Computed values

wurtzite CoO(0001) with 5.7 bridging OH per nm² (a model of cobalt's native oxide) versus amorphous SiO2 with 4.1 OH per nm², initial uptake of MoCl5 after the inhibitor acetylacetone (enol) (100 Pa; a layer with a one-molecule gap in each cell wherever it stays), precursor pressure at the surface 10 Pa by transition-state theory on rev-vdW-DF2//r2SCAN+rVV10 (no better than guessing on published processes) (remark: this method missed its lab check on sticking probabilities; first steps on ideal surfaces, not a film's selectivity; one patch of a glass that a learned potential made; the slab has a lower form; this approach missed its lab check on selectivity; this method nearly closes the oxide's gap; uptake on SiO2 may be too low; uptake on oxidised Co may be too high) -> base-10 logarithm of the oxidized-Co-to-SiO$_2$ uptake rate ratio at 250 °C 2.0